| formula | system | functional | remark | result |
|---|---|---|---|---|
| α-AlF3 | sulfur-for-fluorine substitution | DFT-r2SCAN | - | number of unpaired electrons (q = -1) 0.0 |
| rutile SnO2 | phosphorus interstitial defect | DFT-r2SCAN | the spin is unsure; a lower state may be missing | number of unpaired electrons (q = +5) 0.0; number of unpaired electrons (q = +4) 1 |